compound; space group; system; theory; remark; result; measured
HfO2; Pca21; (100) surface, 5.2 Å film; RPBE; -; E_vac − E_CBM 3.07 eV; HfO2 (phase not stated): electron affinity = 2.5 eV
2H-GeC(10-10) surface; -; H-terminated 5.6 Å slab; HSE06@PBE; -; ionization potential (IP) 5.12 eV; -
rutile MnF2; P42/mnm; Ni substituting for Mn, 1 in 8; LAK; -; "total spin moment per cell 3 μB; maximum local spin moment 4.604 μB"; -
MgZnCl4; C2/m; sheet, 1 layer; PET-MAD-S 1.6 (machine-learned potential); doubtful: it includes the strain energy of another functional's geometry; ΔHf -1.75 eV per atom; -
clinocervantite (SbO2); -; (001) surface plane, 11.7 Å thick film; r2SCAN; -; surface energy 1.79 J/m²; -
WTa(110) surface; Pm-3m; 11.5 Å thick film; r2SCAN; doubtful: it includes the strain energy of another functional's geometry; surface energy 3.06 J/m²; -
Lu2S3(0001) surface; R-3c; 6.0 Å thick film; AM05; doubtful: it includes the strain energy of another functional's geometry; surface energy 0.96 J/m²; -
TaMo; Cmmm; (100) surface, 9.6 Å film; PBE; doubtful: it includes the strain energy of another functional's geometry; surface energy 3.24 J/m²; -
ZrCdSb2; P3m1; -; LDA; doubtful: it includes the strain energy of another functional's geometry; ΔHf -0.08 eV per atom; -
anti-ThCr2Si2-type BiLa2O2(101) surface; -; 7.7 Å thick film; r2SCAN; doubtful: it includes the strain energy of another functional's geometry; surface energy 0.87 J/m²; -
TiHfO4; -; (100)-oriented film, thickness ≈ 8 Å; PBEsol; -; E_vac − E_CBM 3.83 eV; -
Ga4AlAs5; R3m; Ge substituting for Ga (site 3 of 4), 1 in 12; PBEsol; -; "computed largest energy gap near the Fermi level 0.219 eV; computed electronic gap between occupied and empty levels 0.000 eV"; Al0.2Ga0.8As (alloy, F-43m): band gap = 1.7 eV (film, host layers of quantum well solar cell)